## CsLa2AgSe4 (Cmcm)
r2SCAN+rVV10 results
ρ: 5.57 g/cm^3
energy relative to competing phases: -4 meV per atom
cohesion energy: 4.73 eV atom⁻¹

## betaII-lithium orthovanadate
DFT (r2SCAN) results
ρ: 2.69 g/cm^3
energy relative to competing phases: -154 meV per atom
cohesion energy: 5.15 eV atom⁻¹

## NbPd2Pt (I4/mmm)
DFT (r2SCAN) results
ρ: 13.49 g/cm^3
energy relative to competing phases: 18 meV per atom
cohesion energy: 5.62 eV atom⁻¹
density of states at the Fermi level: 0.49 per eV per atom

## Pd2CuAg (Fm-3m)
DFT (r2SCAN) results
ρ: 10.80 g/cm^3
energy relative to competing phases: 80 meV per atom
cohesion energy: 3.76 eV atom⁻¹
density of states at the Fermi level: 0.34 per eV per atom

## Ca2Zr3Ge4 (Pnma)
DFT (r2SCAN) results
ρ: 5.51 g/cm^3
cohesion energy: 4.87 eV atom⁻¹
density of states at the Fermi level: 0.579 per eV per atom

## K2HgTe (P4/mmm)
DFT (r2SCAN) results
ρ: 4.72 g/cm^3
energy relative to competing phases: 34 meV per atom
cohesion energy: 2.00 eV atom⁻¹

## SO2 (sulphur dioxide) (Aea2)
DFT (r2SCAN) results
ρ: 1.93 g/cm^3
energy relative to competing phases: -45 meV per atom
cohesion energy: 3.92 eV atom⁻¹
observed: SO2 (phase not stated): density 1.928 g/cm³ (82 K)

## Sc5GaS4 (I4/m)
DFT (r2SCAN) results
ρ: 3.82 g/cm^3
energy relative to competing phases: 17 meV per atom
cohesion energy: 5.29 eV atom⁻¹
density of states at the Fermi level: 0.34 per eV per atom